Calculated properties

Compound; Case; Method; Remark; Result
amorphous-phase As2Se3; reaction Se-Se + HCl → Se-Cl + H-Se of one molecule with one Se-Se bond, at one 2.36 Å bond picked for a low transition state, with the attacked Se bonded to 1 Se and 1 As, and the leaving Se to 1 Se and 1 As at an angle of 99° to the bond; PBE0-D3(BJ) on r2SCAN+rVV10 geometries; "a learned potential made the glass; the highest of 2 saddles; a higher saddle may lie on the way"; calculated E_g (Γ point, TS) 2.44 eV
amorphous Nb2O5; reaction Nb-O + NH3 → Nb-NH2 + H-O of one molecule with one Nb-O bond, at one 3.39 Å bond picked for a low transition state, with the attacked Nb bonded to 5 O, and the leaving O to 2 Nb at angles of 113° and 134° to the bond; PBE0-D3(BJ) on r2SCAN+rVV10 geometries; a learned potential made the glass; "calculated band gap E_g at Γ of the pristine host (no molecule present) 5.04 eV; calculated supercell band gap at Γ with the unreacted molecule nearby 4.94 eV"
amorphous-phase Hf2Si2O5N2; reaction Hf-N + HCl → Hf-Cl + H-N of one molecule with one Hf-N bond, at one 2.41 Å bond picked as typical, with the attacked Hf bonded to 5 O and 3 N, and the leaving N to 2 Si and 2 Hf at angles of 90°, 97° and 129° to the bond; PBE0-D3(BJ) on r2SCAN+rVV10 geometries; a learned potential made the glass; calculated band gap E_g at Γ of the pristine host (no molecule present) 5.32 eV
amorphous-phase Ga2O3; reaction Ga-O + HF → Ga-F + H-O of one molecule with one Ga-O bond, at one 1.84 Å bond picked for a low transition state, with the attacked Ga bonded to 4 O, and the leaving O to 3 Ga at angles of 94° and 118° to the bond; r2SCAN+rVV10; a learned potential made the glass; "calculated band gap E_g at Γ of the pristine host (no molecule present) 2.60 eV; calculated supercell band gap at Γ with the unreacted molecule nearby 2.60 eV"
H-containing amorphous SiBCN (8 at.% H, simulated as Si28B24N54C8H10); reaction Si-N + HBr → Si-Br + H-N of one molecule with one Si-N bond, at one 1.67 Å bond picked as typical, with the attacked Si bonded to 3 N and 1 C, and the leaving N to 3 Si at angles of 124° and 140° to the bond; PBE0-D3(BJ) on r2SCAN+rVV10 geometries; "the glass is a bond-switching model; this glass's gap and easiest reactions may be those of defects; the attacked bond doesn't fully break"; "calculated E_g (Γ point, TS) 3.98 eV; calculated E_g(Γ) of the product cell 3.90 eV"
fluorosilicate glass (SiOF) with 7% F (modelled as Si36F8O68); reaction Si-O + H2S → Si-SH + H-O of one molecule with one Si-O bond, at one 1.63 Å bond picked for a low transition state, with the attacked Si bonded to 4 O, and the leaving O to 2 Si at an angle of 132° to the bond; PBE0-D3(BJ) on r2SCAN+rVV10 geometries; the glass is a bond-switching model; "calculated band gap E_g at Γ of the pristine host (no molecule present) 8.47 eV; calculated supercell band gap at Γ with the unreacted molecule nearby 6.07 eV; calculated E_g(Γ) of the product cell 6.68 eV"